Computed values

Compound	Case	Method	Remark	Electron capture cross section by direct multiphonon emission at 300 K for the defect in charge state -1 [cm²]
α-quartz SiO₂	point defect Re_Si, net spin 4 μB at charge -1 and 3 μB at charge -2, in a metastable form at charge -2	HISS + one-dimensional multiphonon theory with HSE06 coupling	the spin is unsure; a lower electronic state was found; one vibration describes it poorly; the repulsion is overstated; depends on where the coupling is taken; such values missed their lab check badly, and real capture can be far faster	1.2e-18